{"formula": "monoclinic Ta2Nb2C5", "sg": "#8", "case": "+1.2% biaxial strain in the (001) plane", "xc": "r²SCAN", "near-Fermi-level density of states (DOS, window half-width ≈ 0.2 eV) [states/eV per atom]": 0.364, "total energy per atom referenced to zero strain [meV/atom]": 5.835, "average in-plane stress (σ_xx + σ_yy)/2 (tensile > 0) [GPa]": 6.377}